evGW0 from PBE run on RuPSe (space group P21/c) finished: minimum vertical QP gap in eigenvalue-only self-consistent GW with fixed W (evGW0) = 1.75 eV